When CdAl4SbAs3Se in Pm, no. 6 (+2.25% biaxial strain parallel to (100)) is calculated with PET-OMat-S (machine-learned potential), the strain-induced change in total energy is 9.735 meV per atom and the avg. in-plane stress (+ = tension) is 2.618 GPa.
When TiSi2-type RuAl2 (+1% biaxial strain parallel to (001)) is calculated with optB86b-vdW, the strain-induced change in total energy is 2.883 meV per atom and the avg. in-plane stress (+ = tension) is 3.325 GPa.
We ran MACE-MPA-0 (machine-learned potential) on In4Ga2AlAs7 in C2, no. 5 (-1.6% biaxial strain parallel to (001)) and found that its strain-induced change in total energy is 3.729 meV per atom and its avg. in-plane stress (+ = tension) is -1.397 GPa.
When GaAlPSb in P3m1, no. 156 (strained +1.12% in shear between [0001] and [11-20]) is calculated with DFT-LDA, the strain-induced change in total energy is 0.279 meV per atom and the shearing stress (τ) is 0.335 GPa.
We ran r2SCAN+D4 on Fr2AsOF5 in I4mm, no. 107 (-2.4% strain along [110], no Poisson relaxation) and found that its strain-induced change in total energy is 1.066 meV per atom and its axial stress under uniaxial loading (tensile positive) is -0.670 GPa.
When C4H4GaI3N2 in P-1, no. 2 (+0.8% biaxial strain parallel to (001)) is calculated with r2SCAN+D3(BJ), the strain-induced change in total energy is 0.135 meV per atom and the avg. in-plane stress (+ = tension) is 0.135 GPa.
We ran MACE-MPA-0 (machine-learned potential) on chalcopyrite AgGaTe2 (+1.5% (001) biaxial strain, out-of-plane dimension fixed) and found that its strain-induced change in total energy is 3.383 meV per atom and its avg. in-plane stress (+ = tension) is 1.096 GPa.
When Li4CrFe3O8 in P2/m, no. 10 (-1.6% biaxial strain parallel to (001)) is calculated with DFT (PBEsol) (remark: doubtful), the strain-induced change in total energy is 5.336 meV per atom and the avg. in-plane stress (+ = tension) is -6.166 GPa.